Q: What does HSE06 give for substitutional Ag on the Ge site (AgGe) in rutile germanium dioxide (space group P4_2/mnm, no. 136) (charge-state-specific ground-state geometry) (remark: not checked against measurements)?
A: The (+/0) defect level above the top of the valence band is 0.85 eV, the pressure derivative of the (+1/0) level position above the valence-band maximum is 18 meV/GPa and the pressure coefficient of EC − ε(+1/0) is 34 meV/GPa.

Task: estimate the r²SCAN+rVV10 result for the reaction PH3(g) → PH2* + H* (dissociative adsorption) at two atoms of one trimer (bare As and bare As) on clean GaAs(111)B-2×2 (1.66 nm² cell).
Answer: TS distance between the P and As atoms that become bonded 2.68 angstrom, TS distance between the H and As atoms that become bonded 2.88 angstrom, TS bond length of the P–H bond that is cleaved 1.41 angstrom and lower bound on the imaginary vibrational wavenumber of the transition state 295 cm⁻¹

Q: What does r²SCAN give for cubic Rh (rhodium) (space group Fm-3m, no. 225) (relaxed [100] tensile loading at a fixed hydrostatic pressure of −2 GPa, stress and strain measured from equilibrium at that pressure) (remark: run without spin, though a magnetic state lies lower at the highest stress; past the first instability in r2SCAN)?
A: The ΔV/V0 at 27.5% tensile strain is 13.0 %, the ΔV/V0 at 30% tensile strain is 14.5 %, the ΔV/V0 at 32.5% tensile strain is 15.9 % and the ΔV/V0 at 35% tensile strain is 17.4 %.

Task: estimate the RPBE on rescaled r²SCAN geometries result for the bound F–vacancy pair, with the vacancy on the Ni site, in cubic Ni3Al (trinickel aluminide) (space group Pm-3m, no. 221) (remark: not checked against measurements; run without spin, though r2SCAN would give the crystal moments).
Answer: base-10 logarithm of the number of vacancies per host atom needed to bind half of the fluorine atoms at 100 °C -33.1, base-10 logarithm of the number of vacancies per host atom needed to bind half of the fluorine atoms at 400 °C -19.0 and base-10 logarithm of the number of vacancies per host atom needed to bind half of the fluorine atoms at 800 °C -12.5

Q: What does harmonic transition-state theory on optB88-vdW//rev-vdW-DF2 give for the reaction SiI2* → SiI* + I* on Si-terminated TiSi(210) (axes b < c < a) (remark: the same calculation in rev-vdW-DF2 missed its lab check on barriers; a bond is so stretched that an adsorbate may be little more than its pieces)?
A: The log10(kf/s⁻¹) at 200 °C is 11.8, the log10(kf/s⁻¹) at 300 °C is 12.0 and the log10(kf/s⁻¹) at 400 °C is 12.1.

Task: estimate the LAK ΔSCF on r²SCAN geometries result for an In atom (neighbours O at 2.04, 2.12, 2.16, 2.20, 2.27 and 2.36 Å; nearest metal Ga at 3.11 Å) in a-InGaZnO4 cooled at a rate of 270 × 10¹² K/s (quenched sample no. 5, free of defects) (remark: not checked against measurements; a learned potential made the glass).
Answer: XPS chemical shift ΔEb of the In 3d level relative to its mean in the defect-free film -0.20 eV

Task: estimate the r²SCAN result for an O atom (bonded to 3 In at 2.05 to 2.12 Å) in amorphous In2O3 (quenched sample no. 2, free of defects) (remark: such values missed their lab check; a learned potential made the glass).
Answer: ¹⁷O quadrupolar coupling constant C_Q 5.19 MHz and asymmetry parameter of the nuclear quadrupole interaction 0.59

Q: What does r²SCAN give for an O atom (bonded to 1 In and 2 Ga; 3.39 Å from the defect) at interstitial H (charge -1; as a hydroxyl; nearest metals Zn at 2.5 Å, Ga at 2.5 Å, In at 2.8 Å, Zn at 2.8 Å and In at 3.0 Å) in In-Ga-Zn oxide (amorphous, 2:2:1 metal atomic ratio) (remark: such values missed their lab check; a learned potential made the glass; metals trap two of the electrons, and in HSE06 such forms are almost never as stable as charge +1)?
A: The ¹⁷O quadrupolar coupling constant C_Q is 6.44 MHz and the asymmetry parameter of the nuclear quadrupole interaction is 0.15.

Q: What does HSE06 give for Gd/Nb co-substituted Pca2₁ HfO2 (Gd on 3.12% of cation sites, Nb on 3.12% of cation sites) (fully relaxed Hf30GdNbO64 supercell, one special quasi-random structure) (remark: not checked against measurements; 4f levels left out)?
A: The calculated band-gap energy (counting any defect levels) is 4.76 eV.

Task: estimate the r²SCAN ΔSCF result for a Ga atom (with a share of the trapped electrons; neighbours O at 1.85, 1.94 and 2.01 Å; nearest metal Ga at 2.64 Å; 1.59 Å from the defect) at an O vacancy (charge 0; the missing O was bonded to 1 In and 2 Ga; nearest metals Ga at 1.6 Å, Ga at 1.6 Å, In at 2.1 Å, Zn at 3.2 Å and In at 3.2 Å) in In-Ga-Zn oxide (amorphous, 2:1:1 metal atomic ratio) (remark: not checked against measurements; a learned potential made the glass).
Answer: XPS chemical shift ΔEb of the Ga 2p level relative to its mean in the defect-free film -0.22 eV

Task: estimate the LC-ωPBE-D3(BJ)/SMD//B3LYP-D4 result for the aqueous cleavage of the Si-O bond of Si(OSiH3)2F-OSiH3 (a cluster model of SiO2) by OH⁻ (3 further explicit waters, etchant at 1 mol/L, associative path) (remark: this method missed its lab check).
Answer: Gibbs free energy barrier at 25 °C (largest rise from the reactants or any preceding minimum) 50.6 kJ mol⁻¹ and per-bond log10 TST rate (rate in s⁻¹) for 1 M etchant at T = 25 °C 3.9

Task: estimate the RPBE on rescaled rev-vdW-DF2 geometries result for the Ni_Ru substitutional defect in the outermost plane of the stepped Ru(10-15) facet (remark: the same calculation in rev-vdW-DF2 missed its lab check on pure metals).
Answer: formation energy of substitutional Ni with respect to elemental solid Ru and ferromagnetic bulk Ni -0.27 eV and segregation energy relative to the equivalent site 3.9 Å below the surface (negative if this site is favored) -0.61 eV

Q: What does PBE0-D3(BJ)/SMD//B3LYP-D4 with 12 explicit outer waters give for the aqueous deprotonation reaction [Ni(HO2)(H2O)5]⁺ → [Ni(HO2)(OH)(H2O)4] + H⁺ (ligand, in any protonation state: peroxide) (remark: the same calculation in ωB97M-V/SMD missed its lab check; the method's mean absolute error on like measurements is 2.2 log units)?
A: The acid dissociation constant (pKa) at 25 °C is 6.6.

Task: estimate the LC-ωPBE-D3(BJ)/SMD//B3LYP-D4 result for the wet-etch reaction in which aqueous F⁻ breaks the Si-Si bond of silicon modeled as a SiH(SiH3)(OH)-SiH3 cluster (3 added explicit waters, c(etchant) = 1 mol/L, along the associative path) (remark: this method missed its lab check; the change with temperature is unreliable; rough, as its top isn't a saddle).
Answer: per-bond log10 TST rate (rate in s⁻¹) for 1 M etchant at T = 80 °C -0.7

Q: What does optB88-vdW//r²SCAN+rVV10 give for the reaction O-H* + HfCl4 → O-HfCl3* + HCl at a full inhibitor layer of (3-aminopropyl)triethoxysilane (bound by APTES + H* → SiC7H18NO2* + C2H6O; 1.4 per nm²) on amorphous SiO2 surface bearing 4.1 OH groups per nm² (1.45 nm² surface unit cell) (remark: not checked against measurements; one patch of a glass that a learned potential made; the slab has a lower form)?
A: The overall reaction energy, separated reactants to separated products is -0.54 eV.

Q: What does HSE06 give for the Si-on-C substitutional center near the interface of SiO2 with the polar basal planes of 4H-SiC (in 4H-SiC, 3.0 Å from interface 2 on the C face (000-1) facing SiO2, bonded to 4 Si) (remark: one site in one model)?
A: The total spin moment in charge state -2 is 0.00 Bohr magnetons, the closest-neighbor bond length of the Si atom, to another Si, charge state -2 is 2.152 angstrom and the Q(Si) from IAO analysis, charge state -2 is -0.26 e.

Task: estimate the RPBE-D3//r²SCAN+rVV10 result for acetic acid adsorbed on hydroxylated monoclinic HfO2(-111), with 2.3 terminal OH, 2.3 bridging OH and 2.3 H2O per nm² (coverage 0.76 per nm², intact) (remark: not checked against measurements; at best metastable, as a reacted form is lower in r2SCAN+rVV10).
Answer: adsorption energy, defined as E(adsorbate/surface) − E(surface) − E(free adsorbate) -1.12 eV

Q: What does DLPNO-CCSD(T)/CBS//B3LYP-D4 plus ωB97M-V/SMD solvation with no outer waters and a literature proton hydration energy give for the aqueous equilibrium [TaO(OH)3(H2O)2] + H2NSO3⁻ + H⁺ ⇌ [Ta(H2NSO3)(OH)4(H2O)] + H2O (ligand, in any protonation state: sulfamate) (remark: not checked against measurements, and ωB97M-V/SMD's mean absolute error on binding constants is 8.1 log units)?
A: The log K at 25 °C is 0.5.

Q: What does harmonic transition-state theory on RPBE//rev-vdW-DF2 give for dissociation of adsorbed cyclo[CH(SiI3)CHCHCHCH] into cyclo[CH(SiI2)CHCHCHCH]* and I* on Co/Si-terminated CoSi(100) (remark: the barrier may be too low, as DFT didn't follow the whole path)?
A: The log10(kf/s⁻¹) at 200 °C is 10.3, the log10(kf/s⁻¹) at 300 °C is 10.7, the log10(kf/s⁻¹) at 400 °C is 11.0 and the log10 γ at 300 °C, γ = reaction probability per gas-surface collision is -6.7.

Task: estimate the r²SCAN on r²SCAN+rVV10 geometries result for an unsupported (-111) nanosheet comprising 5 cationic layers of m-ZrO2 (P21/c) (6 H2O adsorbed on each surface per 44 Å² cell) (remark: not checked against measurements; some molecules are loosely bound and turn easily; sensitive to the arrangement of H).
Answer: absolute value of the vacuum-level discontinuity across the film 0.01 eV

Q: What does LAK + Boltzmann transport with a constant mean free path give for Ni3Ti-type HfPt3 (r2SCAN-optimized geometry) (remark: not checked against measurements)?
A: The transverse ordinary magnetoresistance Δρ/ρ0 (three-axis mean, B × mean free path = 100 T·nm) is 1.5 %, the transverse ordinary magnetoresistance Δρ/ρ0 (three-axis mean, B × mean free path = 1000 T·nm) is 69 %, the orbital magnetoresistance with field parallel to current (average of three axes, B times mean free path = 100 T nm) is 0.26 % and the orbital magnetoresistance with field parallel to current (average of three axes, B times mean free path = 1000 T nm) is 5.3 %.

Q: What does r²SCAN+rVV10 give for pseudomorphic palladium on titanium (0001) (3 monolayers) (remark: the slab's magnetism may be an artefact)?
A: The E_vac − EF is 5.11 eV, the d_min between first-ML atoms and substrate Ti is 2.62 angstrom, the layer-resolved Hirshfeld spin moment per atom of the top layer, absolute value is 0.32 Bohr magnetons and the first moment of the top layer's d-projected DOS relative to EF is -1.56 eV.

Task: estimate the optB88-vdW//rev-vdW-DF2 result for CH2CH(a) → C2H2(a) + H(a) on the Al-terminated (100) face of RuAl (remark: not checked against measurements).
Answer: ΔE_rxn (species adsorbed separately) 0.29 eV

Task: estimate the rev-vdW-DF2 on r²SCAN+rVV10 geometries result for the reaction Si-O + H2 → Si-H + H-O of one molecule with one Si-O bond in OH-containing amorphous SiO2 (OH/Si molar ratio 1/6, cell composition Si36O75H6) (attack on Si bonded to 4 O, cleaving one 1.63 Å bond to O that bridges 2 Si at 125°, site chosen for low product energy) (remark: not checked against measurements; the glass is a bond-switching model).
Answer: energy of the unreacted molecule adjacent to the bond vs. the isolated molecule and guest-free glass 0.25 eV

Task: estimate the PBEsol result for polar orthorhombic (Pca21) HfO2 with Y on 6.25% of the cation sites, compensating vacancies on 1.56% of the O sites and uncompensated vacancies on 3.12% of the O sites (stress-free, one quasi-random Hf30Y2O61 cell) (remark: not checked against measurements; an electronic state is unsure).
Answer: bulk modulus (Voigt–Reuss–Hill average) 205 GPa and arithmetic mean of the Voigt and Reuss shear moduli 101 GPa

Task: estimate the B2GP-PLYP-D3(BJ)//ωB97X-D3(BJ) result for the reaction PF3(g) + e⁻ → PF2⁻(g) + F(g) (remark: not checked against measurements).
Answer: thermodynamic energy threshold E_thr at 0 K 4.88 eV

Task: estimate the HSE06 result for substitutional As on the Mo site (AsMo) in α-molybdenum ditelluride.
Answer: dNN(As–Te) at q = +1 2.68 angstrom, As displacement from the ideal lattice site, charge state +1 1.01 angstrom, dNN(As–Te) at q = 0 2.68 angstrom, As displacement from the ideal lattice site, charge state 0 0.97 angstrom, dNN(As–Te) at q = -1 2.68 angstrom and As displacement from the ideal lattice site, charge state -1 0.95 angstrom

Q: What does HSE06 + Boltzmann transport with a constant mean free path give for hexagonal Lu8Te (space group P-62m, no. 189) (r2SCAN-optimized geometry) (remark: the same calculation in r2SCAN missed its lab check; a component's sign depends on the scattering that is assumed; so anisotropic that a polycrystal's value can lie far from the mean)?
A: The 295 K ordinary Hall coeff. (low field, B along a, − for electrons, + for holes) is -4.31 ×10⁻¹⁰ m³/C, the low-field ordinary Hall coeff. (295 K, B ∥ c, n-type negative) is 2.95 ×10⁻¹⁰ m³/C and the direction-averaged initial slope dρ_H/dB of the ordinary Hall resistivity at 295 K (negative if electron-like) is -1.89 ×10⁻¹⁰ m³/C.

Q: What does PBEsol give for wz-AlN:Zn,Zr with 16.7% Zn and 16.7% Zr as percentages of all cation sites (cell and ions relaxed to zero stress, one Al32Zn8Zr8N48 SQS cell, single ferroelectric domain) (remark: not checked against measurements)?
A: The elastic constant C11 is 296 GPa, the elastic constant C12 is 140 GPa, the elastic constant C13 is 122 GPa, the elastic constant C33 is 242 GPa and the elastic constant C44 is 85 GPa.

Q: What does ωB97M-V//ωB97X-D3(BJ) give for the gas-phase dissociation Si(O)HMe⁺ → Si(O)H⁺ (rearranged) + CH3 (remark: not checked against measurements; the ion is at best metastable)?
A: The ΔE of dissociation at 0 K is -0.24 eV.

Task: estimate the PBE0-D4//rev-vdW-DF2 result for solid C16H41N3Si3 (SMILES CC(C)N=C(N(C(C)C)[Si](C)(C)C)N([Si](C)(C)C)[Si](C)(C)C) (P-1 phase, molecular solid, 2 formula units in each primitive cell) (remark: the same calculation in rev-vdW-DF2 missed its lab check on differences between like compounds).
Answer: electronic sublimation energy (no vibrational corrections) 96.0 kJ mol⁻¹, sublimation enthalpy at 298 K from the static energy with a −2RT correction 91.1 kJ mol⁻¹ and change in D4 dispersion energy on sublimation (static, gas minus crystal) 118.0 kJ mol⁻¹

Q: What does rev-vdW-DF2//r²SCAN+rVV10 give for the reaction AlMe2(OiPr) → C5H12AlO* + H* (by C-H scission; AlMe2(OiPr) = isopropoxodimethylaluminium) on clean Co(0001) (0.84 nm² surface unit cell) (remark: r2SCAN+rVV10 missed its lab check on barriers)?
A: The surface reaction barrier starting from the adsorbed state is 0.22 eV and the TS energy relative to separated reactants is -1.33 eV.